Calculated properties

β-niobium hemicarbide by DFT-PBEsol -> density of states within about 0.2 eV of the Fermi level 0.470 states/eV per atom, energy relative to the P-3m1 structure -7.68 meV/atom
Nb2V2CN3 in P3m1, trigonal by DFT (LDA) -> density of states within about 0.2 eV of the Fermi level 0.546 states/eV per atom
RuSi2Al6 in P-62m by rev-vdW-DF2 -> density of states within about 0.2 eV of the Fermi level 0.307 states/eV per atom
LuNbSi in P4/nmm, tetragonal by DFT-r2SCAN -> density of states within about 0.2 eV of the Fermi level 0.897 states/eV per atom, elastic constant C11 121.6 GPa, elastic constant C12 150.2 GPa, elastic constant C13 72.27 GPa, elastic constant C33 225.4 GPa, elastic constant C44 71.70 GPa
YPd2Al in P6_3/mmc, hexagonal, external pressure of 6 GPa by DFT-PBEsol -> density of states within about 0.2 eV of the Fermi level 0.540 states/eV per atom
Cd2AgZn in Pm, monoclinic by BEEF-vdW -> density of states within about 0.2 eV of the Fermi level 0.299 states/eV per atom
TiSnTe in P4/nmm, tetragonal by DFT-r2SCAN -> density of states within about 0.2 eV of the Fermi level 0.374 states/eV per atom, Drude plasma energy (mean over directions) 1.732 eV, Drude plasma energy (in the basal plane) 2.083 eV, Drude plasma energy (along c) 0.563 eV, resistivity times mean free path, ρλ (mean over directions) 54.62 10⁻¹⁶ Ω m², resistivity times mean free path, ρλ (in the basal plane) 38.27 10⁻¹⁶ Ω m²
TaNbGe in Fmmm, orthorhombic, +1% uniaxial strain parallel to [001] by WC -> density of states within about 0.2 eV of the Fermi level 0.671 states/eV per atom
FeZnSn2O6 in R3 by AM05 -> density of states within about 0.2 eV of the Fermi level 0.553 states/eV per atom, spin polarisation near the Fermi level -96.12 %, largest spin moment on one atom 3.635 μB
Ti2AgZnGa2 in P-6m2, at 12 GPa by DFT (LDA) -> density of states within about 0.2 eV of the Fermi level 0.637 states/eV per atom
Pt5Cd in Cmmm by WC -> density of states within about 0.2 eV of the Fermi level 0.959 states/eV per atom
In3Ge2Bi2 in C2/m, monoclinic by OFR2 -> density of states within about 0.2 eV of the Fermi level 0.375 states/eV per atom
HfPt3 in Pm-3m, cubic, in the TiPt3 lattice by vdW-DF2 -> density of states within about 0.2 eV of the Fermi level 0.144 states/eV per atom
InAlGe2 in P4/mmm, tetragonal by DFT-PBEsol -> density of states within about 0.2 eV of the Fermi level 0.411 states/eV per atom, mean Fermi velocity 10.32 10⁵ m/s, Drude plasma energy (mean over directions) 9.253 eV, Drude plasma energy (in the basal plane) 10.20 eV, Drude plasma energy (along c) 6.981 eV, resistivity times mean free path, ρλ (mean over directions) 7.523 10⁻¹⁶ Ω m²
FeAgO4 in I-4, on the lattice of RuAgO4 by optB86b-vdW -> density of states within about 0.2 eV of the Fermi level 0.603 states/eV per atom, spin polarisation near the Fermi level 88.80 %, largest spin moment on one atom 0.721 μB
ZrTiAs2 in P-3m1 by DFT-HSE06 -> density of states within about 0.2 eV of the Fermi level 0.515 states/eV per atom
WRuAl2 in I4/mmm, tetragonal, in the WRuNi2 lattice by LDA (VWN) -> density of states within about 0.2 eV of the Fermi level 0.590 states/eV per atom, mean Fermi velocity 6.168 10⁵ m/s
Cu3Ni in I4/mmm, tetragonal by DFT-r2SCAN -> density of states within about 0.2 eV of the Fermi level 0.435 states/eV per atom, mean Fermi velocity 5.734 10⁵ m/s, Drude plasma energy (mean over directions) 6.250 eV, Drude plasma energy (in the basal plane) 6.098 eV, Drude plasma energy (along c) 6.542 eV, resistivity times mean free path, ρλ (mean over directions) 8.227 10⁻¹⁶ Ω m²
Pt2Co3 in R-3m, rhombohedral by HISS -> density of states within about 0.2 eV of the Fermi level 0.261 states/eV per atom, spin polarisation near the Fermi level -15.68 %, largest spin moment on one atom 2.437 μB
V2In in I4/mmm, -3% biaxial strain in the (001) plane by DFT-r2SCAN -> density of states within about 0.2 eV of the Fermi level 0.598 states/eV per atom, mean Fermi velocity 4.025 10⁵ m/s, mean in-plane stress, positive in tension -9.256 GPa
TiMo5 in Cmmm, orthorhombic by optB86b-vdW -> density of states within about 0.2 eV of the Fermi level 0.484 states/eV per atom
TaW in Cmmm, orthorhombic by SCAN -> density of states within about 0.2 eV of the Fermi level 0.679 states/eV per atom, mean Fermi velocity 7.101 10⁵ m/s
HfTiGe2Si2 in C2 by AM05 -> density of states within about 0.2 eV of the Fermi level 0.344 states/eV per atom
LaPd5Al2 in I4/mmm, tetragonal by DFT-HSE06 -> density of states within about 0.2 eV of the Fermi level 0.244 states/eV per atom